First-principles data

CoNiHgF6 [P-31c, No. 163] by r²SCAN+U => total magnetic moment per atom 0.11 μB/atom
PtPdNb6 [I4/mmm, No. 139] by DFT-r2SCAN => density of states at the Fermi energy 1.01 per eV per atom
AlZnCo2 [P4/mmm, No. 123] by DFT-r2SCAN => ρ × λ (worst axis) 11.8 ×10⁻¹⁶ Ω m²
Ga2Ag7 [P-31m, No. 162] by DFT-r2SCAN => CIELAB lightness L* 90, a* 2, CIE 1976 b* coordinate 2, C* (CIELAB color) 3